Simulation summary

compound  space group  theory  result
Pd4Pt2In  C2/m  r2SCAN  DOS at E_F with SOC 0.76 per eV per atom
Y2MgSnN  P4/mmm  r2SCAN  DOS at E_F with SOC 0.38 per eV per atom
Nb4Re  R-3m  r2SCAN  DOS at E_F with SOC 0.76 per eV per atom
HfTi2NiPd3As4  Pm  r2SCAN  DOS at E_F with SOC 0.13 per eV per atom
C12H16AuS8  P1  r2SCAN+rVV10  DOS at E_F with SOC 0.13 per eV per atom
Ta8Cr  I4/mmm  r2SCAN  DOS at E_F with SOC 1.14 per eV per atom; binding energy per atom relative to free atoms (SOC included) 7.02 eV atom⁻¹
La5AlTe4  I4/m  r2SCAN+rVV10  DOS at E_F with SOC 0.44 per eV per atom
LaPt4Zn6  P-6m2  r2SCAN  DOS at E_F with SOC 0.29 per eV per atom; binding energy per atom relative to free atoms (SOC included) 3.68 eV atom⁻¹
Pd5Cu2Au4  C2/m  r2SCAN  DOS at E_F with SOC 0.49 per eV per atom
KNiOs2O8  C2/m  r2SCAN+U  DOS at E_F with SOC 0.18 per eV per atom
TaNiSe3  Ama2  r2SCAN+rVV10  DOS at E_F with SOC 0.49 per eV per atom
W5Mo6Al  Immm  r2SCAN  DOS at E_F with SOC 0.66 per eV per atom
PdAuV2S4  P-3m1  r2SCAN  DOS at E_F with SOC 0.44 per eV per atom
Hf4NbRh3  Pmmm  r2SCAN  DOS at E_F with SOC 0.59 per eV per atom; binding energy per atom relative to free atoms (SOC included) 6.46 eV atom⁻¹
Ta4WIr5  P4/mmm  r2SCAN  DOS at E_F with SOC 0.70 per eV per atom; binding energy per atom relative to free atoms (SOC included) 7.53 eV atom⁻¹
Mg3Ir4Al7  C2/m  r2SCAN  DOS at E_F with SOC 0.31 per eV per atom; binding energy per atom relative to free atoms (SOC included) 4.64 eV atom⁻¹
NbCo2Ir  Ama2  r2SCAN  DOS at E_F with SOC 0.55 per eV per atom; binding energy per atom relative to free atoms (SOC included) 5.75 eV atom⁻¹
Sc4PTeSe2  P2/m  r2SCAN  DOS at E_F with SOC 0.49 per eV per atom
FeIr3  Cmmm  r2SCAN  DOS at E_F with SOC 0.81 per eV per atom; binding energy per atom relative to free atoms (SOC included) 6.05 eV atom⁻¹
CaAu5  F-43m  r2SCAN  DOS at E_F with SOC 0.28 per eV per atom
TaNi2Pt8  C2/m  r2SCAN  DOS at E_F with SOC 0.93 per eV per atom; binding energy per atom relative to free atoms (SOC included) 5.57 eV atom⁻¹
YPt2Au  I4/mmm  r2SCAN  DOS at E_F with SOC 0.31 per eV per atom
Ta2As  Pnnm  r2SCAN  DOS at E_F with SOC 0.39 per eV per atom
SrBiSb  P21/m  r2SCAN+rVV10  DOS at E_F with SOC 0.20 per eV per atom
Sr8RhPdAu2  P2/m  r2SCAN  DOS at E_F with SOC 0.65 per eV per atom
Ca2ZrIr3  P63/mmc  r2SCAN  DOS at E_F with SOC 0.81 per eV per atom; binding energy per atom relative to free atoms (SOC included) 5.45 eV atom⁻¹
HfVGe  P4/nmm  r2SCAN  DOS at E_F with SOC 0.40 per eV per atom
V3WFe2  P4/mmm  r2SCAN  DOS at E_F with SOC 0.71 per eV per atom; binding energy per atom relative to free atoms (SOC included) 5.16 eV atom⁻¹
Zr4Rh3Ir  I4/mmm  r2SCAN  DOS at E_F with SOC 0.83 per eV per atom; binding energy per atom relative to free atoms (SOC included) 6.39 eV atom⁻¹
Ba2Pd4SnAs3  P-4m2  r2SCAN  DOS at E_F with SOC 0.54 per eV per atom
SrBi2ScO6  R3  r2SCAN  DOS at E_F with SOC 0.07 per eV per atom
Sc5Mg2Pd2Pt  P4/mbm  r2SCAN  DOS at E_F with SOC 0.63 per eV per atom